Computed values

1. tin platinum selenide (SnPtSe4) (space group C2/m, No. 12), ultrathin sheet, 2-layer: GGA-PBE theoretical band gap 0.62 eV